First-principles data

Formula & Symmetry & System & Functional & Remark & Result \\
\hline
θ-Al2O3 & - & nitrogen incorporated on the oxygen sublattice, at the O site with 3 Al neighbors (average distance 1.79 Å), spin moment 0 μB in the +1 charge state and 1 μB in the 0 charge state & HISS & a lower electronic state was found; such values missed their lab check & relaxation energy (charge +1, from the geometry of charge 0) 2.42 eV; Huang Rhys factor (charge +1, from the geometry of charge 0) 26; effective phonon energy (charge +1, along the +1/0 configuration coordinate) 90 meV; relaxation energy (charge 0, from the geometry of charge +1) 5.14 eV; Huang Rhys factor (charge 0, from the geometry of charge +1) 110; effective phonon energy (charge 0, along the +1/0 configuration coordinate) 46 meV \\
diamond-cubic Ge & Fd-3m & Ga on Ge's site next to S on Ge's site, net spin 0 μB at charge +1 and 1 μB at charge 0 & HSE06 & depends on the cell's size; such values missed their lab check & relaxation energy (charge +1, from the geometry of charge 0) 0.04 eV; Huang Rhys factor (charge +1, from the geometry of charge 0) 2.8; effective phonon energy (charge +1, along the +1/0 configuration coordinate) 13 meV; relaxation energy (charge 0, from the geometry of charge +1) 0.03 eV; Huang Rhys factor (charge 0, from the geometry of charge +1) 2.5; effective phonon energy (charge 0, along the +1/0 configuration coordinate) 12 meV \\
β-Ga2O3 & - & titanium incorporated on the gallium sublattice paired with interstitial hydrogen, Ga site surrounded by 6 O atoms averaging 2.00 Å away, m_tot(q = +2) = 0 μB, m_tot(q = +1) = 1 μB, q = +1 not in its ground-state configuration & HSE06 & the pair isn't bound at some charges; such values missed their lab check & relaxation energy (charge +2, from the geometry of charge +1) 1.06 eV; Huang Rhys factor (charge +2, from the geometry of charge +1) 18; effective phonon energy (charge +2, along the +2/+1 configuration coordinate) 54 meV; relaxation energy (charge +1, from the geometry of charge +2) 1.07 eV; Huang Rhys factor (charge +1, from the geometry of charge +2) 19; effective phonon energy (charge +1, along the +2/+1 configuration coordinate) 51 meV \\
baddeleyite (ZrO2) & - & niobium incorporated on the zirconium sublattice, total magnetic moment 1 μB for q = 0 and 2 μB for q = -1 & DD-r²SCAN & such values missed their lab check & relaxation energy (charge 0, from the geometry of charge -1) 0.93 eV; Huang Rhys factor (charge 0, from the geometry of charge -1) 15; effective phonon energy (charge 0, along the 0/-1 configuration coordinate) 56 meV; relaxation energy (charge -1, from the geometry of charge 0) 0.90 eV; Huang Rhys factor (charge -1, from the geometry of charge 0) 15; effective phonon energy (charge -1, along the 0/-1 configuration coordinate) 53 meV \\
4H-SiC & P63mc & Ti on Si's site next to a vacancy of Si, on the hexagonal site of Si and the quasi-cubic site of Si, net spin 2 μB at charge 0 and 3 μB at charge -1, in a metastable form at charge 0 & r²SCAN & the same atoms are lower as another defect; may be a broken-symmetry spin state; the spin is unsure; the pair isn't bound at some charges; such values missed their lab check & relaxation energy (charge 0, from the geometry of charge -1) 0.22 eV; Huang Rhys factor (charge 0, from the geometry of charge -1) 2.9; effective phonon energy (charge 0, along the 0/-1 configuration coordinate) 60 meV; relaxation energy (charge -1, from the geometry of charge 0) 0.22 eV; Huang Rhys factor (charge -1, from the geometry of charge 0) 2.9; effective phonon energy (charge -1, along the 0/-1 configuration coordinate) 61 meV \\
h-BN & P63/mmc & vacancy of B, net spin 1 μB at charge -2 and 0 μB at charge -3, in a metastable form at charge -3 & HSE06 & an unsure charge correction; such values missed their lab check & relaxation energy (charge -2, from the geometry of charge -3) 0.65 eV; Huang Rhys factor (charge -2, from the geometry of charge -3) 17; effective phonon energy (charge -2, along the -2/-3 configuration coordinate) 32 meV; relaxation energy (charge -3, from the geometry of charge -2) 0.54 eV; Huang Rhys factor (charge -3, from the geometry of charge -2) 15; effective phonon energy (charge -3, along the -2/-3 configuration coordinate) 29 meV \\
α-quartz SiO2 & - & aluminum incorporated on the silicon sublattice paired with zirconium incorporated on the silicon sublattice, M_tot = 2 μ_B at q = +1, M_tot = 1 μ_B at q = 0, metastable state at q = 0 & HSE06 & it has rearranged away from the named sites; the same atoms are lower as another defect; such values missed their lab check & relaxation energy (charge 0, from the geometry of charge +1) 2.83 eV \\
beta-Si3N4 & P63/m, No. 176 & germanium incorporated on the silicon sublattice paired with interstitial hydrogen, total magnetic moment 1 μB for q = 0 and 0 μB for q = -1 & DD-r²SCAN & it has rearranged away from the named sites; one charge is never the lowest (negative U); such values missed their lab check & relaxation energy (charge 0, from the geometry of charge -1) 1.09 eV; Huang Rhys factor (charge 0, from the geometry of charge -1) 27; effective phonon energy (charge 0, along the 0/-1 configuration coordinate) 35 meV; relaxation energy (charge -1, from the geometry of charge 0) 1.22 eV; Huang Rhys factor (charge -1, from the geometry of charge 0) 30; effective phonon energy (charge -1, along the 0/-1 configuration coordinate) 35 meV \\
diamond cubic Si & Fd-3m & As on Si's site next to Sb on Si's site, net spin 1 μB at charge +1 and 0 μB at charge 0 & r²SCAN & it has rearranged away from the named sites; the pair isn't bound at some charges; from an extrapolated curve; such values missed their lab check & relaxation energy (charge 0, from the geometry of charge +1) 0.17 eV \\
ordered Hf0.5Zr0.5O2 & Pc, No. 7 & oxygen monovacancy paired with interstitial hydrogen, O site, CN = 2 Hf + 2 Zr, ⟨d⟩ = 2.19 Å, M = 0 μB (q = -1) and 1 μB (q = -2), metastable geometry for q = -2 & HSE06 & from an extrapolated curve; such values missed their lab check & relaxation energy (charge -2, from the geometry of charge -1) 0.67 eV; Huang Rhys factor (charge -2, from the geometry of charge -1) 19 \\
α-quartz GeO2 & P3121 & F on O's site, net spin 0 μB at charge +1 and 1 μB at charge 0 & HSE06 & one charge is never the lowest (negative U); from an extrapolated curve; such values missed their lab check & relaxation energy (charge 0, from the geometry of charge +1) 1.94 eV \\
tetragonal ZrSiO4 & I41/amd, No. 141 & silicon monovacancy, M_tot = 0 μ_B at q = -2, M_tot = 1 μ_B at q = -3, metastable state at q = -3 & HISS & one charge is never the lowest (negative U); such values missed their lab check & relaxation energy (charge -2, from the geometry of charge -3) 1.05 eV; Huang Rhys factor (charge -2, from the geometry of charge -3) 24; effective phonon energy (charge -2, along the -2/-3 configuration coordinate) 35 meV; relaxation energy (charge -3, from the geometry of charge -2) 0.97 eV; Huang Rhys factor (charge -3, from the geometry of charge -2) 24; effective phonon energy (charge -3, along the -2/-3 configuration coordinate) 32 meV \\
monoclinic HfO2 & P21/c, No. 14 & silicon incorporated on the hafnium sublattice paired with tungsten incorporated on the hafnium sublattice, M_tot = 2 μ_B at q = -2, M_tot = 1 μ_B at q = -3, metastable state at q = -2 & HISS & the pair isn't bound at some charges; such values missed their lab check & relaxation energy (charge -2, from the geometry of charge -3) 0.88 eV; Huang Rhys factor (charge -2, from the geometry of charge -3) 16; effective phonon energy (charge -2, along the -2/-3 configuration coordinate) 46 meV; relaxation energy (charge -3, from the geometry of charge -2) 0.82 eV; Huang Rhys factor (charge -3, from the geometry of charge -2) 16; effective phonon energy (charge -3, along the -2/-3 configuration coordinate) 43 meV \\
GaN & - & calcium incorporated on the gallium sublattice paired with phosphorus incorporated on the nitrogen sublattice, total magnetic moment 1 μB for q = 0 and 0 μB for q = -1 & DD-r²SCAN & the pair isn't bound at some charges; such values missed their lab check & relaxation energy (charge 0, from the geometry of charge -1) 0.53 eV; Huang Rhys factor (charge 0, from the geometry of charge -1) 16; effective phonon energy (charge 0, along the 0/-1 configuration coordinate) 27 meV; relaxation energy (charge -1, from the geometry of charge 0) 0.58 eV; Huang Rhys factor (charge -1, from the geometry of charge 0) 18; effective phonon energy (charge -1, along the 0/-1 configuration coordinate) 27 meV \\
GaP & - & iridium incorporated on the gallium sublattice, M_tot = 0 μ_B at q = 0, M_tot = 1 μ_B at q = -1, metastable state at q = -1 & HSE06 & the spin is unsure; such values missed their lab check & relaxation energy (charge 0, from the geometry of charge -1) 0.16 eV; Huang Rhys factor (charge 0, from the geometry of charge -1) 7.9; effective phonon energy (charge 0, along the 0/-1 configuration coordinate) 19 meV; relaxation energy (charge -1, from the geometry of charge 0) 0.16 eV; Huang Rhys factor (charge -1, from the geometry of charge 0) 7.6; effective phonon energy (charge -1, along the 0/-1 configuration coordinate) 19 meV \\
bixbyite In2O3 & - & tellurium incorporated on the oxygen sublattice, total magnetic moment 0 μB for q = +2 and 1 μB for q = +1 & HSE06 & one charge is never the lowest (negative U); such values missed their lab check & relaxation energy (charge +2, from the geometry of charge +1) 1.21 eV; Huang Rhys factor (charge +2, from the geometry of charge +1) 38; effective phonon energy (charge +2, along the +2/+1 configuration coordinate) 29 meV; effective phonon energy (charge +1, along the +2/+1 configuration coordinate) 22 meV \\
hexagonal La2O3 & P-3m1 & Co on La's site, net spin 2 μB at charge -2 and 1 μB at charge -3 & HSE06 & it has rearranged away from the named sites; a lower electronic state was found; such values missed their lab check & relaxation energy (charge -2, from the geometry of charge -3) 1.10 eV; Huang Rhys factor (charge -2, from the geometry of charge -3) 39; effective phonon energy (charge -2, along the -2/-3 configuration coordinate) 23 meV; relaxation energy (charge -3, from the geometry of charge -2) 1.02 eV; Huang Rhys factor (charge -3, from the geometry of charge -2) 33; effective phonon energy (charge -3, along the -2/-3 configuration coordinate) 25 meV \\
cubic Y2O3 & Ia-3, No. 206 & germanium incorporated on the yttrium sublattice, Y site surrounded by 6 O atoms averaging 2.28 Å away, m_tot(q = -1) = 0 μB, m_tot(q = -2) = 1 μB, q = -1 not in its ground-state configuration & HISS & such values missed their lab check & relaxation energy (charge -1, from the geometry of charge -2) 1.58 eV \\
MgO & - & platinum incorporated on the magnesium sublattice, total magnetic moment 2 μB for q = 0 and 1 μB for q = -1 & HSE06 & such values missed their lab check & relaxation energy (charge 0, from the geometry of charge -1) 1.49 eV; Huang Rhys factor (charge 0, from the geometry of charge -1) 26; effective phonon energy (charge 0, along the 0/-1 configuration coordinate) 49 meV; relaxation energy (charge -1, from the geometry of charge 0) 1.50 eV; Huang Rhys factor (charge -1, from the geometry of charge 0) 26; effective phonon energy (charge -1, along the 0/-1 configuration coordinate) 50 meV \\
AlN & - & chromium incorporated on the aluminum sublattice, total magnetic moment 4 μB for q = -1 and 5 μB for q = -2 & DD-r²SCAN & such values missed their lab check & relaxation energy (charge -1, from the geometry of charge -2) 0.79 eV; Huang Rhys factor (charge -1, from the geometry of charge -2) 14; effective phonon energy (charge -1, along the -1/-2 configuration coordinate) 46 meV; relaxation energy (charge -2, from the geometry of charge -1) 0.74 eV; Huang Rhys factor (charge -2, from the geometry of charge -1) 14; effective phonon energy (charge -2, along the -1/-2 configuration coordinate) 43 meV \\
zinc-blende InP & F-43m & interstitial P, net spin 0 μB at charge +3 and 1 μB at charge +2 & HSE06 & one charge is never the lowest (negative U); such values missed their lab check & relaxation energy (charge +3, from the geometry of charge +2) 0.61 eV; relaxation energy (charge +2, from the geometry of charge +3) 0.73 eV \\
cubic diamond (C) & - & substitutional gallium, total magnetic moment 1 μB for q = 0 and 0 μB for q = -1 & r²SCAN & from an extrapolated curve; such values missed their lab check & relaxation energy (charge 0, from the geometry of charge -1) 0.09 eV; Huang Rhys factor (charge 0, from the geometry of charge -1) 1.3 \\